DFT results

1. KNaSe (space group P4/nmm, #129): GAM mean electron mass 0.25 electron masses
2. LiVSe<sub>3</sub> (space group Cm, #8): BEEF-vdW mean electron mass 1.84 electron masses
3. BaMgPtO3 (space group C2/m): r²SCAN (remark: doubtful) mean electron mass 0.47 electron masses
4. Mg<sub>3</sub>BN<sub>3</sub> (magnesium boronitride) (space group P6<sub>3</sub>/m, #176): TASK mean electron mass 0.34 electron masses
5. BaGaAlSe<sub>4</sub> (space group P4/nbm, #125): PBEsol mean electron mass 0.31 electron masses
6. Li2ZnSnSe2Te2 (space group C2): r²SCAN (remark: doubtful) mean electron mass 0.19 electron masses
7. Zn<sub>3</sub>Se<sub>2</sub>Te (space group Imm2, #44): LDA mean electron mass 0.09 electron masses
8. ZnHfN<sub>2</sub> (space group R-3m, #166): GLLB-SC mean electron mass 0.59 electron masses
9. Cd<sub>3</sub>Hg<sub>2</sub>ZnS<sub>6</sub> (space group P3m1, #156): PBEsol (remark: doubtful: the gap is so narrow that the bands may be inverted) mean electron mass 0.06 electron masses
10. CsNbI<sub>6</sub> (space group R-3m, #166): SCAN+rVV10 mean electron mass 0.48 electron masses
11. ordered Ba<sub>0.5</sub>Sr<sub>0.5</sub>MgSe<sub>0.5</sub>S<sub>1.5</sub> (space group Pmm2, #25): MS1 mean electron mass 0.49 electron masses
12. HfAuAl (space group F-43m): WC mean electron mass 0.31 electron masses
13. PbGeSeTe (space group R3m, #160): r²SCAN mean electron mass 0.21 electron masses
14. FeInF6 (space group R-3): r2SCAN+rVV10 (remark: not the ground state) mean electron mass 4.50 electron masses
15. K2Tl3InBr6 (space group C2): r²SCAN (remark: doubtful) mean electron mass 0.48 electron masses
16. Ca<sub>2</sub>BiNbO<sub>6</sub> (space group R-3, #148): SCAN (remark: doubtful) mean electron mass 0.89 electron masses
17. ScInSe<sub>3</sub> (space group P2<sub>1</sub>/m, #11): WC mean electron mass 0.20 electron masses
18. ordered Rb<sub>0.5</sub>K<sub>0.5</sub>AgSe (space group P-3m1, #164): r²SCAN mean electron mass 0.09 electron masses
19. ordered CdIn<sub>0.5</sub>Al<sub>1.5</sub>O<sub>4</sub> (space group R-3m, #166): PBEsol mean electron mass 0.26 electron masses
20. InAl2B2N5 (space group Imm2): optPBE-vdW mean electron mass 0.45 electron masses
21. ordered Mg<sub>0.5</sub>Zn<sub>0.5</sub>Se (space group R3m, #160): PBEsol mean electron mass 0.12 electron masses
22. Y<sub>2</sub>B<sub>2</sub>O<sub>4</sub>SeS (space group Cm, #8): AM05 mean electron mass 1.47 electron masses
23. Pb3ZnSeTe3 (space group Cm): r²SCAN mean electron mass 0.24 electron masses
24. Rb<sub>2</sub>Ag<sub>2</sub>ThO<sub>4</sub> (space group C2/m, #12): r2SCAN+D3(BJ) mean electron mass 0.60 electron masses
25. ordered In<sub>0.6</sub>Ga<sub>0.4</sub>N (space group Imm2, #44): r²SCAN mean electron mass 0.06 electron masses
26. Cd<sub>3</sub>HgZn<sub>2</sub>Te<sub>6</sub> (space group Cm, #8): r²SCAN mean electron mass 0.08 electron masses
27. MgH<sub>4</sub>O<sub>2</sub>I<sub>2</sub> (space group C2/m, #12): PBEsol mean electron mass 0.32 electron masses
28. CuHg<sub>2</sub>InS<sub>4</sub> (space group Cm, #8): HISS mean electron mass 0.14 electron masses
29. Rb<sub>2</sub>SF<sub>4</sub>Cl<sub>2</sub> (space group I4/m, #87): r²SCAN (remark: doubtful) mean electron mass 1.83 electron masses
30. Ge<sub>2</sub>ClF<sub>5</sub> (space group I4mm, #107): PBEsol mean electron mass 0.51 electron masses
31. BaSr<sub>2</sub>In<sub>3</sub>Sn<sub>3</sub>H<sub>3</sub> (space group R3, #146): LDA mean electron mass 0.21 electron masses
32. Ca4PTe2Cl (space group I4/mmm): GLLB-SC (remark: doubtful) mean electron mass 0.38 electron masses